Simulation summary

Q: What does r2SCAN meta-GGA give for Mn impurity at the Sigma 3 (112) symmetric tilt boundary about [1-10] in bcc Mo (most stable solute configuration, Γ = 1/0.73 atoms/nm²)?
A: The nearest Mo neighbour distance from the Mn solute is 2.69 angstrom, the Mn solute charge from Bader analysis is 0.20 e, the magnetic moment of the Mn solute (Hirshfeld) is 3.30 μ_B and the Voronoi polyhedral volume of the Mn solute atom is 15.8 Å3.